Calculated properties

As incorporated on the O sublattice (As_O) in Ba3NiN2O (No. 123) (sublattice concentration 1/4) was studied in HSE06 (remark: doubtful: it includes the strain energy of another functional's geometry), where its substitution energy equals 4.9 eV.